Compound & Symmetry & System & Theory & Remark & Result \\
\hline
clean Mo(110) & - & O atom (in C8H10O2Ru; bonded to C, and to 2 Mo of the surface) of reacted tricarbonyl(2,3-dimethylbutadiene)ruthenium (split into C8H10O2Ru (on Mo) and CO (on Mo)), coverage = 0.89/nm2 & PBEsol ΔSCF on r²SCAN+rVV10 geometries & not checked against measurements; other products may be lower & core-level O 1s binding-energy shift (relative to O bonded to C in gaseous Ru(dmbd)(CO)3, after adding the adsorbate-free surface's work function) -3.02 eV \\
amorphous InGaZnO$_{4}$ with a low mass density of 5.24 g cm⁻³ & - & O atom (neighbours Zn at 1.96 Å (which has 4 O), Zn at 1.98 Å (4 O), In at 2.19 Å (6 O), In at 2.22 Å (4 O); 2.51 Å from the defect) at an O vacancy (charge 0; the missing O was bonded to 2 In and 1 Zn; nearest metals In at 1.6 Å, In at 1.7 Å, Zn at 2.2 Å, Ga at 3.2 Å and Zn at 3.3 Å) & HSE06 ΔSCF on r²SCAN geometries & not checked against measurements; a learned potential made the glass & core-level O 1s binding-energy shift (relative to its element's mean in the defect-free film) -0.24 eV \\
ordered Hf$_{0.5}$Zr$_{0.5}$O$_{2}$ & Pc, no. 7 & Y$_{\mathrm{Zr}}$-H$_{\mathrm{i}}$, polar orthorhombic phase, Hf and Zr in alternate (001) planes, charge 0, atom: O with 1 Hf at 2.06 Å, 1 Zr at 2.08 Å and 1 Y at 2.15 Å, 2.1 Å from the defect & PBEsol ΔSCF on r²SCAN geometries & such values missed their lab check & core-level O 1s binding-energy shift (relative to the same site in the perfect crystal) -0.28 eV; core-level O 1s binding-energy shift (relative to the mean over O's sites in the perfect crystal) -0.50 eV \\
amorphous multicomponent oxide with In, Ga and Zn cations in a mole ratio of 10:1:1 & - & O atom (neighbours In at 2.04 Å (which has 5 O), In at 2.22 Å (5 O), In at 2.24 Å (6 O); 2.84 Å from the defect) at an O vacancy holding one H (charge -1; as H on metal; the missing O was bonded to 4 In; nearest metals In at 2.2 Å, In at 2.4 Å, In at 2.5 Å, In at 2.6 Å and In at 2.6 Å) & r²SCAN ΔSCF & not checked against measurements; a learned potential made the glass; it may ionize in a larger cell; metals trap two of the electrons, and in HSE06 such forms are almost never as stable as charge +1; without the cell's charged background, about 0.2 eV higher per unit of positive charge & core-level O 1s binding-energy shift (relative to its element's mean in the defect-free film) -0.23 eV \\
amorphous In-Ga-Zn oxide (In:Ga:Zn = 2:1:2) & - & O atom (neighbours Zn at 1.97 Å (which has 4 O), Zn at 2.03 Å (4 O), In at 2.20 Å (5 O), In at 2.23 Å (6 O); 2.71 Å from the defect) at interstitial H (charge -1; as H on metal; nearest metals In at 1.9 Å, In at 2.0 Å, Zn at 3.1 Å, Zn at 3.3 Å and Zn at 3.5 Å) & HSE06 ΔSCF on r²SCAN geometries & not checked against measurements; a learned potential made the glass; usually not the lowest form at this charge; includes a lasting rearrangement of the glass; without the cell's charged background, about 0.2 eV higher per unit of positive charge & core-level O 1s binding-energy shift (relative to its element's mean in the defect-free film) -0.38 eV \\
interface model of orthorhombic HfO$_{2}$(100) on a-SiO$_{2}$ & - & O atom (bonded to 2 Si at 1.67 to 1.71 Å and 2 Hf at 2.47 to 2.52 Å; 0.3 Å into the amorphous SiO2 from the interface) in a stack & HSE06 ΔSCF & atoms' shifts narrowly missed their lab check; one small model of the interface; includes this model's interface dipole & core-level O 1s binding-energy shift (relative to the mean line inside the orthorhombic HfO2) 2.49 eV \\
all-amorphous HfO$_{2}$-on-In$_{3}$GaZn$_{2}$O$_{8}$ stack & - & O atom (bonded to 1 Zn at 1.94 Å, 1 Hf at 2.09 Å and 1 In at 2.22 Å; 1.5 Å into the amorphous In3GaZn2O8 from the interface) in a stack & HSE06 ΔSCF & atoms' shifts narrowly missed their lab check; one small model of the interface & core-level O 1s binding-energy shift (relative to the mean line inside the amorphous In3GaZn2O8) -0.57 eV \\
monoclinic hafnium(IV) oxide & P2$_{1}$/c, no. 14 & O$_{\mathrm{i}}$-O$_{\mathrm{i}}$, charge +2, atom: O with 2 O at 1.47 to 1.51 Å and 2 Hf at 2.29 to 2.54 Å, part of the defect & HSE06 ΔSCF on r²SCAN geometries & such values missed their lab check & core-level O 1s binding-energy shift (relative to the mean over O's sites in the perfect crystal) 5.67 eV \\
metal-insulator-metal stack (amorphous HfO$_{2}$, TiN(001) electrodes, O excess of 5.2 atoms/nm²) & - & O atom (bonded to 1 B at 1.42 Å, 1 Ti at 2.06 Å and 1 Hf at 2.12 Å; bonded to the added B; 1.9 Å into the amorphous HfO2 from the electrode's outer plane) at interstitial B (2.4 Å into the amorphous HfO2 from the electrode's outer plane) in a stack & PBEsol ΔSCF on r²SCAN geometries & atoms' shifts narrowly missed their lab check; one small model of the interface; the stack has a lower, rebuilt form; includes a wider rearrangement of the stack & core-level O 1s binding-energy shift (relative to the same atom without the defect) 1.51 eV; initial-state part of the O 1s shift (relative to the same atom without the defect) 0.75 eV; final-state (screening) part of the O 1s shift (relative to the same atom without the defect) 0.76 eV \\
amorphous SiO$_{2}$ with 4.1 OH groups/nm² & - & O atom (in a molecule with no bond to the surface; bonded to C and Si; accepting an H bond from O) of intact adsorbed SiMe3(OEt), coverage = 0.69/nm2 & PBEsol ΔSCF on r²SCAN+rVV10 geometries & not checked against measurements; one small patch, and a learned potential made the glass; the surface is metastable, as it has a lower form & core-level O 1s binding-energy shift (relative to O bonded to C and Si in gaseous SiMe3(OEt)) 0.20 eV \\
amorphous multicomponent oxide with In, Ga and Zn cations in a mole ratio of 1:3:6 & - & O atom (neighbours Zn at 1.87 Å (which has 4 O), In at 2.05 Å (5 O), In at 2.07 Å (6 O); 2.4 Å from the defect) at interstitial H (charge -1; as H on metal; nearest metals Ga at 1.6 Å, Zn at 2.1 Å, In at 2.7 Å, Zn at 3.2 Å and Ga at 3.3 Å) & HSE06 ΔSCF on r²SCAN geometries & not checked against measurements; a learned potential made the glass; usually not the lowest form at this charge; includes a lasting rearrangement of the glass; without the cell's charged background, about 0.2 eV higher per unit of positive charge & core-level O 1s binding-energy shift (relative to its element's mean in the defect-free film) -0.84 eV \\
m-zirconium(IV) oxide & - & Li$_{\mathrm{Zr}}$, charge -3, atom: O with 2 Zr at 1.97 to 2.05 Å and 1 Li at 2.02 Å, 2.0 Å from the defect & r²SCAN ΔSCF & such values missed their lab check & core-level O 1s binding-energy shift (relative to the same site in the perfect crystal) -1.14 eV; core-level O 1s binding-energy shift (relative to the mean over O's sites in the perfect crystal) -1.36 eV; initial-state part of the O 1s shift (relative to the same site in the perfect crystal) -1.12 eV; final-state (screening) part of the O 1s shift (relative to the same site in the perfect crystal) -0.02 eV \\
amorphous In-Zn oxide (In:Zn = 1:1) & - & O atom (neighbours Zn at 2.06 Å (which has 4 O), In at 2.11 Å (5 O), In at 2.13 Å (5 O), In at 2.15 Å (6 O); 2.65 Å from the defect) at an O vacancy holding one H (charge +1; as H on metal; the missing O was bonded to 3 In and 1 Zn; nearest metals Zn at 2.0 Å, In at 2.2 Å, In at 2.2 Å, In at 2.7 Å and Zn at 3.3 Å) & r²SCAN ΔSCF & not checked against measurements; a learned potential made the glass; without the cell's charged background, about 0.2 eV higher per unit of positive charge & core-level O 1s binding-energy shift (relative to its element's mean in the defect-free film) 0.29 eV \\
amorphous Si3N4 with 4.3 NH2 and 4.3 NH per nm² & - & O atom (in C6MoO6; bonded to C; 5.1 Å above the adsorbate-free surface's top heavy atom) of reacted Mo(CO)6 (turned into C6H2MoNO6 (with NH2 from the slab, on Si)), coverage 0.86 per nm² & HSE06 ΔSCF on r²SCAN+rVV10 geometries & not checked against measurements; one small patch, and a learned potential made the glass; the surface is metastable, as it has a lower form; other products may be lower & core-level O 1s binding-energy shift (relative to O bonded to C in gaseous hexacarbonylmolybdenum) -3.00 eV \\
clean W(110) & - & O atom (bonded to 3 W of the surface) of reacted CO2 (split into CO (on W) and O (on W)), coverage = 0.88/nm2 & PBEsol ΔSCF on r²SCAN+rVV10 geometries & not checked against measurements; other products may be lower & core-level O 1s binding-energy shift (relative to O bonded to C in gaseous CO2, after adding the adsorbate-free surface's work function) -5.67 eV \\
amorphous multicomponent oxide with In, Ga and Zn cations in a mole ratio of 3:1:1 & - & O atom (neighbours Ga at 1.84 Å (which has 5 O), In at 2.08 Å (6 O), In at 2.14 Å (6 O)), pristine, quenched model 1 & HSE06 ΔSCF on r²SCAN geometries & not checked against measurements; a learned potential made the glass & core-level O 1s binding-energy shift (relative to its element's mean in the defect-free film) -0.28 eV \\
SiO2 on Si(001) under 1.5% biaxial tension & - & O atom (bonded to 2 Si at 1.62 to 1.69 Å with an angle of 120°; 3.3 Å from the defect's centre; 0.5 Å into the Si from the interface) at a Si dangling bond (backed by three Si, a model of the Pb1 centre) (charge +1; 1.4 Å into the Si from the interface) in a stack & HSE06 ΔSCF & atoms' shifts narrowly missed their lab check; one small model of the interface & core-level O 1s binding-energy shift (relative to the same atom without the defect) 0.55 eV \\
amorphous Ga$_{2}$O$_{3}$ (a-Ga$_{2}$O$_{3}$) & - & O atom (neighbours Ga at 1.87 Å (which has 4 O), Ga at 1.91 Å (4 O), Ga at 1.93 Å (5 O); 2.3 Å from the defect) at an O vacancy (charge +2; the missing O was bonded to 3 Ga; nearest metals Ga at 2.0 Å, Ga at 2.1 Å, Ga at 2.7 Å, Ga at 3.0 Å and Ga at 3.0 Å) & r²SCAN ΔSCF & not checked against measurements; a learned potential made the glass; without the cell's charged background, about 0.2 eV higher per unit of positive charge & core-level O 1s binding-energy shift (relative to its element's mean in the defect-free film) 0.71 eV \\
anatase TiO2 & I41/amd & vanadium (V, which isn't a vacancy) on Ti's site, charge +1, atom: O with 1 V at 1.79 Å and 2 Ti at 2.04 to 2.09 Å, 1.8 Å from the defect & HSE06 ΔSCF on r²SCAN geometries & such values missed their lab check & core-level O 1s binding-energy shift (relative to the perfect crystal) 0.28 eV \\
amorphous ZrO2 on amorphous Al2O3 & - & O atom (bonded to 3 Al at 1.77 to 2.04 Å and 1 Zr at 2.76 Å; 2.4 Å from the defect's centre; 1.6 Å into the amorphous Al2O3 from the interface) at an O vacancy (charge +2; 0.3 Å into the amorphous Al2O3 from the interface) in a stack & PBEsol ΔSCF on HSE06 geometries & atoms' shifts narrowly missed their lab check; one small model of the interface; includes a wider rearrangement of the stack; atoms move off their sites; the defect has rebonded away from its first site; not converged with the cell's size & core-level O 1s binding-energy shift (relative to the same atom without the defect) 0.30 eV; initial-state part of the O 1s shift (relative to the same atom without the defect) 0.48 eV \\
all-amorphous Al$_{2}$O$_{3}$-on-In$_{3}$GaZn$_{2}$O$_{8}$ stack & - & O atom (bonded to 2 Al at 1.87 to 1.94 Å, 1 Zn at 2.04 Å and 1 In at 2.35 Å; 0.2 Å into the amorphous In3GaZn2O8 from the interface) in a stack & r²SCAN ΔSCF on HSE06 geometries & atoms' shifts narrowly missed their lab check; one small model of the interface & core-level O 1s binding-energy shift (relative to the mean line inside the amorphous In3GaZn2O8) 0.93 eV \\
amorphous Ga-Zn oxide (Ga:Zn = 5:1) & - & O atom (neighbours Ga at 1.87 Å (which has 4 O), Ga at 1.91 Å (4 O), Ga at 1.93 Å (4 O); 1.81 Å from the defect) at an O vacancy (charge +2; the missing O was bonded to 2 Ga and 2 Zn; nearest metals Ga at 2.2 Å, Ga at 2.4 Å, Zn at 2.5 Å, Zn at 2.7 Å and Ga at 3.0 Å) & HSE06 ΔSCF on r²SCAN geometries & not checked against measurements; a learned potential made the glass; includes a lasting rearrangement of the glass; without the cell's charged background, about 0.2 eV higher per unit of positive charge & core-level O 1s binding-energy shift (relative to its element's mean in the defect-free film) 1.72 eV \\
amorphous In-Ga-O with In:Ga = 3:1 & - & O atom (neighbours Ga at 1.81 Å (which has 4 O), Ga at 1.99 Å (5 O), In at 2.10 Å (6 O)), pristine, quenched model 2 & HSE06 ΔSCF on r²SCAN geometries & not checked against measurements; a learned potential made the glass & core-level O 1s binding-energy shift (relative to its element's mean in the defect-free film) 0.20 eV \\
amorphous multicomponent oxide with In, Ga and Zn cations in a mole ratio of 2:2:1 & - & O atom (neighbours Ga at 1.92 Å (which has 4 O), In at 2.15 Å (6 O), In at 2.36 Å (6 O), In at 2.39 Å (6 O); 2.35 Å from the defect) at interstitial H (charge -1; as H on metal; nearest metals Ga at 1.5 Å, Ga at 2.5 Å, In at 2.6 Å, In at 3.0 Å and In at 3.1 Å) & HSE06 ΔSCF on r²SCAN geometries & not checked against measurements; a learned potential made the glass; usually not the lowest form at this charge; includes a lasting rearrangement of the glass; without the cell's charged background, about 0.2 eV higher per unit of positive charge & core-level O 1s binding-energy shift (relative to its element's mean in the defect-free film) -0.22 eV \\